{"formula": "Hg3Zn2S5", "sg": "I-4m2", "case": "-0.5% uniaxial strain along [001]", "xc": "DFT-HSE06", "calculated lowest direct bandgap [eV]": 1.285, "energy difference ΔE with respect to the unstrained lattice [meV atom⁻¹]": 0.076, "σ (uniaxial, tension positive) [GPa]": -0.194}
{"formula": "Al4GaBP6", "sg": "Cm", "case": "+3% uniaxial strain along [010], other dimensions held", "xc": "GW (G0W0 from PBEsol)", "calculated lowest direct bandgap [eV]": 1.787}
{"formula": "Ag6SeO6", "sg": "R-3", "case": "-2% biaxial strain in the (11-20) plane", "xc": "DFT-HSE06", "calculated lowest direct bandgap [eV]": 1.394, "energy difference ΔE with respect to the unstrained lattice [meV atom⁻¹]": 2.951, "average in-plane stress (σxx + σyy)/2 (tensile > 0) [GPa]": -1.474}
{"formula": "MgB2O4", "sg": "I4/m", "xc": "DFT-HSE06", "calculated lowest direct bandgap [eV]": 6.708}